Computed values

N occupying the oxygen site in underdense a-InGaZnO$_4$ (ρ = 4.75 g cm⁻³), in place of an O atom that had two Ga neighbors at 1.86 and 1.89 Å and one In neighbor at 2.23 Å by HISS (remark: a learned potential made the glass; not checked against measurements, and a related check on crystals missed; one site in one model; includes a lasting rearrangement of the glass) => (1+/1−) defect level below the bottom of the conduction band 1.33 eV, (1+/1−) defect level above the top of the valence band 2.26 eV